{"formula": "ZrSi2", "sg": "Cmcm", "case": "interstitial W", "xc": "r2SCAN meta-GGA", "remark": "not checked against measurements", "W defect formation energy (reference: elemental bulk W) [eV]": 1.90}
{"formula": "YF3(010) slab", "case": "reaction Y* + 3 F* + CO(g) → Y vacancy + YF3(CO)(g) at a top Y atom (originally bonded to 8 F), cell area 1.66 nm²", "xc": "HSE06-D3(BJ)//r2SCAN+rVV10", "remark": "not checked against measurements", "overall reaction energy per removed atom [eV]": 5.45}
{"formula": "amorphous In-Ga mixed oxide with a molar In-to-Ga ratio of 3:1", "case": "In atom (bonded to 6 O; 3.17 Å from the defect) at interstitial H (charge +1; as a hydroxyl; nearest metals Ga at 2.4 Å, In at 2.6 Å, In at 2.7 Å, In at 2.9 Å and In at 3.1 Å)", "xc": "r2SCAN meta-GGA", "remark": "such values missed their lab check, which had only other elements; a learned potential made the glass", "¹¹⁵In quadrupolar coupling constant C_Q [MHz]": 150, "quadrupolar asymmetry parameter ηQ": 0.34}
{"formula": "H2* + Cl* → HCl* + H* step on the Si-terminated (110) facet of Mo5Si3", "xc": "RPBE//rev-vdW-DF2", "activation energy relative to the separately adsorbed reactants [eV]": 1.43}
{"formula": "monoclinic ZrO2", "sg": "P21/c", "case": "Cl on O's site next to Y on Zr's site, charge +1, spin 1/2, on the O site with 3 Zr at a mean 2.09 Å, about C1 symmetry, nucleus: Zr with 6 O at 2.04 to 2.23 Å and 1 Cl at 2.57 Å, 4.92 Å from the atom with the most spin", "xc": "PBEsol on HSE06 geometries", "remark": "this charge is never the stable one; the isotropic part is numerically unsure by about 3 MHz; the isotropic part lacks core polarization", "⁹¹Zr isotropic hyperfine coupling constant [MHz]": -5.01}
{"formula": "amorphous In-Ga-Zn oxide (In:Ga:Zn = 3:2:1)", "case": "O atom (neighbours Ga at 1.82 Å (which has 4 O), In at 2.15 Å (6 O), In at 2.35 Å (6 O), In at 2.52 Å (7 O)), defect-free, quenched sample 4, 1 eV broadening, energy scale calibrated to ZnO's measured peak", "xc": "r2SCAN with a full core hole", "remark": "such values missed their lab check; a learned potential made the glass", "oxygen K-edge XAS onset (0.25 Mb cross-section threshold) [eV]": 531.93, "centre of gravity of the oxygen K-edge X-ray absorption spectrum over 528–548 eV [eV]": 538.32, "O K-edge XANES peak energy (peak 1 of 3) [eV]": 534.3, "O K-edge XAS peak position (peak 2 of 3) [eV]": 538.5, "O K-edge XANES peak position (peak 3 of 3) [eV]": 542.2}
{"formula": "gaseous Ni(CO)3(N2)", "case": "name: tricarbonyl(dinitrogen)nickel", "xc": "binary-encounter-Bethe (BEB) theory on G0W0 levels//ωB97X-D3(BJ)", "remark": "not checked against measurements", "Maxwellian electron-impact ionization rate coefficient at Te = 2 eV [m³/s]": 4.4e-16, "Maxwellian electron-impact ionization rate coefficient at Te = 3 eV [m³/s]": 2.8e-15, "Maxwellian electron-impact ionization rate coefficient at Te = 5 eV [m³/s]": 1.6e-14, "Maxwellian electron-impact ionization rate coefficient at Te = 10 eV [m³/s]": 8.8e-14}
{"formula": "alpha-cristobalite SiO2 (101) surface carrying 4.9 × 10¹⁴ single silanols/cm²", "case": "band of the Si-O stretch of OH bonded to Si (mixed with the bend of OH bonded to Si; motion of the slab's own bonds; the higher in wavenumber of 2 such; one mode per cell) at the reacting site before the step O-SiMe3* + SiH(NMe2)3 → O-SiH(NMe2)2* + SiMe3(NMe2) (earlier: SiMe3(NMe2) binds at O-H and loses NMe2 as HNMe2), simulation cell of 1.6 nm²", "xc": "r2SCAN+rVV10", "remark": "such values missed their lab check in r2SCAN+rVV10", "harmonic normal-mode frequency [cm⁻¹]": 952}
{"formula": "amorphous Ga-Zn mixed oxide with a molar Ga-to-Zn ratio of 2:1", "case": "O atom (bonded to 3 Ga; 3.10 Å from the defect) at an O vacancy with one H 2.6 Å away (charge -1; as H on metal; the missing O was bonded to 3 Ga; the metals nearest to the vacant site are Ga at 1.4 Å, Ga at 1.6 Å, Ga at 2.2 Å, Ga at 3.4 Å and Zn at 3.4 Å)", "xc": "HSE06 on r2SCAN geometries", "remark": "such values missed their lab check; a learned potential made the glass; metals trap two of the electrons", "¹⁷O QCC (C_Q) [MHz]": 6.22}
{"formula": "hydroxyl-terminated monoclinic HfO2(-111) with 2.3 terminal and 2.3 bridged OH per nm²", "case": "band of the symmetric C-H stretch of CH3 bonded to S (one mode per cell) at the reacting site after the step OH* + MeSO3H → O3SMe* + H2O, simulation cell of 1.3 nm²", "xc": "DFT (PBEsol)", "remark": "not checked against measurements; the product may have lower forms", "out-of-plane IR intensity per cell [km/mol]": 0.1}
{"formula": "Ge(110), with one H on each top Ge atom", "case": "etch step (*Ge)(*GeH)Ge(OH)2 + H2O(g) + NH3(g) → (*Ge)Ge(OH)3 + *GeH2 + NH3(g) (H2O breaking the Ge-Ge chain bond, with NH3 as the proton's relay; once the site has reacted with 1 H2O), 1.36 nm² cell", "xc": "HSE06-D3(BJ)//r2SCAN+rVV10", "remark": "r2SCAN+rVV10 missed its lab check on barriers", "activation energy Ea with respect to the adsorbed reactant state [eV]": 1.80, "energy of the transition state with respect to the infinitely separated reactants [eV]": 0.87, "reverse activation energy relative to the adsorbed products [eV]": 0.51}
{"formula": "ZrC", "sg": "No. 225", "case": "point defect Os_C, chemical potentials bounded by the elemental phases or spontaneous vacancy formation, competing compounds not considered", "xc": "r2SCAN meta-GGA", "remark": "not checked against measurements", "dissolution energy of Os from bulk Os (Zr-rich) [eV]": 6.17, "dissolution energy of Os from bulk Os (C-rich) [eV]": 7.31}